Computed values

| crystal | symmetry | system | measured | theory | remark | result |
|---|---|---|---|---|---|---|
| orthorhombic Ag2GeHgS2Se2 | No. 42 | - | - | r2SCAN+rVV10 | has imaginary modes; without LO-TO splitting | highest optical phonon frequency at Γ 354 cm-1 |
| tetragonal AgAu2O4 | No. 88 | - | - | r2SCAN | without LO-TO splitting | highest optical phonon frequency at Γ 622 cm-1 |
| tetragonal CrO6TiW | No. 102 | - | - | r2SCAN+U | - | square root of the c-axis mean-square displacement (MSD) of Cr at 298 K 0.051 Å; u_rms of Cr perpendicular to c at 298 K 0.055 Å; square root of the c-axis mean-square displacement (MSD) of Ti at 298 K 0.066 Å; u_rms of Ti perpendicular to c at 298 K 0.069 Å; square root of the c-axis mean-square displacement (MSD) of W at 298 K 0.052 Å; u_rms of W perpendicular to c at 298 K 0.056 Å |
| monoclinic O6PrSbSr2 | No. 14 | - | - | HSE06 | - | high-frequency dielectric constant 3.63; RI 1.90; birefringence 0.012; R (below Eg) 0.097; electronic part of the polarisability (αel) 16.7 Å³ per formula unit |
| monoclinic Ba2CaCuF14Mn2 | No. 15 | at a temperature of 300 K | - | r2SCAN+U | - | frequency ω at which the normalized cumulative κL of 100 nm grains reaches 50% 43 cm-1; frequency ω at which the normalized cumulative κL of 100 nm grains reaches 90% 220 cm-1 |
| orthorhombic Ba2O7Ta2 | No. 74 | holes | - | r2SCAN+SOC | - | absolute Seebeck coefficient S(T = 300 K) at doping level N = 1e+18 cm⁻³ 670 μV/K; absolute Seebeck coefficient S(T = 300 K) at doping level N = 1e+19 cm⁻³ 472 μV/K; absolute Seebeck coefficient S(T = 300 K) at doping level N = 1e+20 cm⁻³ 278 μV/K; absolute Seebeck coefficient S(T = 300 K) at doping level N = 1e+21 cm⁻³ 103 μV/K |
| monoclinic calcium titanosilicate | No. 15 | - | refractive index = 2.034 (sphene (titanite), at 589 nm, greatest principal value); CaTiSiO5 (sphene (titanite), P21/c): size of the birefringence = 0.12 (single crystal, at 589 nm) | HSE06 | - | high-frequency dielectric constant 3.81; RI 1.95; birefringence 0.182; R (below Eg) 0.104; electronic part of the polarisability (αel) 10.6 Å³ per formula unit |
| VO(PO4) | P4/n | electrons | - | r2SCAN+SOC | The electrons are so heavy that they may hop rather than move in bands, which the calculation assumes | absolute Seebeck coefficient S(T = 300 K) at doping level N = 1e+18 cm⁻³ -736 μV/K; absolute Seebeck coefficient S(T = 300 K) at doping level N = 1e+19 cm⁻³ -538 μV/K; absolute Seebeck coefficient S(T = 300 K) at doping level N = 1e+20 cm⁻³ -342 μV/K; absolute Seebeck coefficient S(T = 300 K) at doping level N = 1e+21 cm⁻³ -164 μV/K |